Task: estimate the DFT-r2SCAN result for rhombohedral Y₂Pt₃Cu (R3̄m) (at the lattice parameters of Y₂Ru₃Cu).
Answer: resistivity times mean free path, ρλ (along c) 8.970 10⁻¹⁶ Ω m²

Q: What does DFT-r2SCAN give for tetragonal Ta₂V₂GeSi (P4mm)?
A: The resistivity times mean free path, ρλ (along c) is 13.78 10⁻¹⁶ Ω m².

Task: estimate the DFT-PBEsol result for TiC (P6/mmm).
Answer: resistivity times mean free path, ρλ (along c) 11.99 10⁻¹⁶ Ω m²

Task: estimate the DFT-PBEsol result for body-centered cubic V (under uniaxial strain of -0.75% in the [111] direction).
Answer: resistivity times mean free path, ρλ (along c) 3.396 10⁻¹⁶ Ω m², energy relative to the unstrained cell 0.144 meV/atom and uniaxial stress, positive in tension -0.496 GPa

Task: estimate the DFT-r2SCAN result for hexagonal NbAuAl (P6₃/mmc).
Answer: resistivity times mean free path, ρλ (along c) 12.40 10⁻¹⁶ Ω m²

Task: estimate the DFT-r2SCAN result for tetragonal BaZnGa (P4/nmm).
Answer: resistivity times mean free path, ρλ (along c) 217.4 10⁻¹⁶ Ω m², Poisson's ratio (Hill average) 0.233, longitudinal speed of sound in a polycrystal 2.918 km/s, transverse speed of sound in a polycrystal 1.722 km/s and elastic Debye temperature 188.3 K

Task: estimate the DFT-r2SCAN result for tetragonal SrCu₂In₂ (I4/mmm).
Answer: resistivity times mean free path, ρλ (along c) 16.08 10⁻¹⁶ Ω m²

Task: estimate the DFT-r2SCAN result for ScTaC2 (R-3m).
Answer: resistivity times mean free path, ρλ (along c) 26.91 10⁻¹⁶ Ω m²

Task: estimate the DFT-r2SCAN result for Cu2Ag2Al (I4/mmm).
Answer: resistivity times mean free path, ρλ (along c) 12.80 10⁻¹⁶ Ω m²

Q: What does DFT-PBEsol give for tetragonal Nb₃Au₂ (I4/mmm)?
A: The resistivity times mean free path, ρλ (along c) is 16.21 10⁻¹⁶ Ω m².

Q: What does DFT-r2SCAN give for tetragonal RhIr₂Al₃ (P4/mmm) (at the lattice parameters of RhNi₂Al₃)?
A: The resistivity times mean free path, ρλ (along c) is 25.41 10⁻¹⁶ Ω m².

Q: What does DFT-PBEsol give for tetragonal HfZrSi₂As₂ (P4mm)?
A: The resistivity times mean free path, ρλ (along c) is 50.82 10⁻¹⁶ Ω m², the Poisson's ratio (Hill average) is 0.224, the longitudinal speed of sound in a polycrystal is 5.801 km/s, the transverse speed of sound in a polycrystal is 3.458 km/s and the elastic Debye temperature is 439.5 K.

Q: What does DFT-r2SCAN give for LuSi2 (I41/amd)?
A: The resistivity times mean free path, ρλ (along c) is 9.456 10⁻¹⁶ Ω m².

Task: estimate the DFT-r2SCAN result for Mg3Cu2In (P4/mmm) (on the lattice of Mg3Pd2In).
Answer: resistivity times mean free path, ρλ (along c) 10.24 10⁻¹⁶ Ω m²

Q: What does DFT-r2SCAN give for tetragonal TaSiP (P4/nmm) (at the lattice parameters of TaSiAs)?
A: The resistivity times mean free path, ρλ (along c) is 38.80 10⁻¹⁶ Ω m².

Q: What does DFT-PBEsol give for rhombohedral LaNi₂Ga (R3̄m) (at the lattice parameters of LaNi₂Si)?
A: The resistivity times mean free path, ρλ (along c) is 14.75 10⁻¹⁶ Ω m².

Task: estimate the DFT-r2SCAN result for tetragonal Pt₃CuAl₂ (P4/mmm) (at the lattice parameters of Rh₃CuAl₂).
Answer: resistivity times mean free path, ρλ (along c) 9.175 10⁻¹⁶ Ω m²

Q: What does DFT-r2SCAN give for tetragonal ZrHf₂Ru₃ (P4/mmm)?
A: The resistivity times mean free path, ρλ (along c) is 21.83 10⁻¹⁶ Ω m².

Q: What does DFT-r2SCAN give for tetragonal HfPdNi₂Ge₂ (P4mm) (+2% biaxial strain parallel to (001)) (remark: doubtful: two programs disagree under PBEsol)?
A: The resistivity times mean free path, ρλ (along c) is 14.72 10⁻¹⁶ Ω m².

Q: What does DFT-r2SCAN give for trigonal TiAgAl₃ (P3m1) (at the lattice parameters of TiCuAl₃)?
A: The resistivity times mean free path, ρλ (along c) is 7.393 10⁻¹⁶ Ω m².

Q: What does DFT-PBEsol give for trigonal In₃NAs₂ (P3m1) (under uniaxial strain of +3% in the [0001] direction)?
A: The resistivity times mean free path, ρλ (along c) is 155.1 10⁻¹⁶ Ω m², the energy relative to the unstrained cell is 6.922 meV/atom and the uniaxial stress, positive in tension is 3.170 GPa.

Q: What does DFT-PBEsol give for trigonal Ti₃Zn₂Ga (P3̄m1) (at the lattice parameters of Sc₃Zn₂Ga)?
A: The resistivity times mean free path, ρλ (along c) is 16.35 10⁻¹⁶ Ω m².

Q: What does DFT-PBEsol give for hexagonal SrPtZn (P6₃/mmc)?
A: The resistivity times mean free path, ρλ (along c) is 23.27 10⁻¹⁶ Ω m², the Poisson's ratio (Hill average) is 0.320, the longitudinal speed of sound in a polycrystal is 3.479 km/s, the transverse speed of sound in a polycrystal is 1.792 km/s and the elastic Debye temperature is 210.7 K.

Task: estimate the DFT-PBEsol result for tetragonal Pd₅Ag (P4/mmm).
Answer: resistivity times mean free path, ρλ (along c) 12.21 10⁻¹⁶ Ω m²

Q: What does DFT-PBEsol give for Si2Al3 (R-3m) (on the lattice of Ga2Al3)?
A: The resistivity times mean free path, ρλ (along c) is 5.412 10⁻¹⁶ Ω m².

Q: What does DFT-PBEsol give for tetragonal LaAgAlSi₂ (I4mm)?
A: The resistivity times mean free path, ρλ (along c) is 42.18 10⁻¹⁶ Ω m².

Task: estimate the DFT-r2SCAN result for tetragonal SrMg₂InAl (I4mm).
Answer: resistivity times mean free path, ρλ (along c) 14.37 10⁻¹⁶ Ω m²

Task: estimate the DFT-r2SCAN result for tetragonal TaGa₂Al (I4̄m2).
Answer: resistivity times mean free path, ρλ (along c) 60.26 10⁻¹⁶ Ω m²

Q: What does DFT-r2SCAN give for LaScNi2Sn2 (P-3m1)?
A: The resistivity times mean free path, ρλ (along c) is 21.27 10⁻¹⁶ Ω m².

Task: estimate the DFT-r2SCAN result for tetragonal AuPdSn (P4/nmm) (at the lattice parameters of AuInSn) (remark: doubtful: a control may not isolate what it is meant to, or may not be quite as described).
Answer: resistivity times mean free path, ρλ (along c) 13.01 10⁻¹⁶ Ω m²

Q: What does DFT-PBEsol give for Sn2C (I-4m2)?
A: The resistivity times mean free path, ρλ (along c) is 17.90 10⁻¹⁶ Ω m².

Q: What does DFT-PBEsol give for Sr3InO (Pm-3m) (-1% biaxial strain in the (001) plane)?
A: The resistivity times mean free path, ρλ (along c) is 25.16 10⁻¹⁶ Ω m², the energy relative to the unstrained cell is 0.710 meV/atom and the mean in-plane stress, positive in tension is -0.466 GPa.